Computed values

Zr$_{3}$Sc$_{3}$Si$_{2}$P$_{4}$S$_{24}$Cl (P1, triclinic), scheme: MBD-FI, parts: chains
functional: HSE06+MBD-FI (on r2SCAN+rVV10's structures)
interchain binding energy (HSE06+MBD-FI): 281 meV/Å